crystal & space group & theory & result \\
\hline
La2Ni4AlP3 & P-4m2 & r2SCAN meta-GGA & quadrupole coupling size (Al) 12.1 MHz; highest NQR line (Al) 3.62 MHz \\
SrMg2As2 & P-3m1 & r2SCAN+rVV10 shifted to the HSE06 gap & refractive index at 589 nm (across c) 3.11; refractive index at 589 nm (along c) 3.17 \\
FeP3O9 & P-1 & r2SCAN+U & mean Bader charge (Fe) 2.08 e; mean Bader charge (P) 3.88 e; mean Bader charge (O) -1.52 e \\
Ba2Au3InAl4 & P-4m2 & r2SCAN meta-GGA & elastic constant (C11) 116 GPa; elastic constant (C12) 33.3 GPa; elastic constant (C13) 55.2 GPa; elastic constant (C33) 99.4 GPa; elastic constant (C44) 40.0 GPa; elastic constant (C66) 20.8 GPa \\